First-principles data

DFT-LDA predicts that Pd6NiAl2 (Fmmm, No. 69) has a calculated band gap of 0.00 eV. r²SCAN gives SrFeAlSe4 (P4/nbm, No. 125) a calculated band gap of 0.73 eV. HSE gives HfZrSi2O8 (P-42m) (on the lattice of HfZrTi2O8) a calculated band gap of 2.63 eV. HSE predicts that Ba3Au2Zn2P4 (P-3m1) has a calculated band gap of 0.00 eV. HSE predicts that Al2NbVO8 (Pmma, No. 51) has a calculated band gap of 4.64 eV. OFR2 predicts that Ta6Pt7 (R-3m, No. 166) has a calculated band gap of 0.00 eV. SCAN+rVV10 gives CrV2MoN4 (P-3m1, No. 164) a calculated band gap of 0.00 eV. DFT-LDA predicts that SrCaO2 (R-3m, No. 166) (+2% biaxial strain in the (0001) plane, other dimensions held) has a calculated band gap of 3.28 eV. DFT-LDA gives ZrNbO4 (R-3m) (+2% uniaxial strain along [0001]) a calculated band gap of 0.00 eV. WC predicts that MoAu2 (Immm) (on the lattice of MoPd2) has a calculated band gap of 0.00 eV. SCAN gives V4InAlC2 (P-6m2, No. 187) (at 3 GPa) a calculated band gap of 0.00 eV. rVV10 predicts that C6H6N2O2Te (P-1, No. 2) (at 2 GPa) has a calculated band gap of 1.86 eV.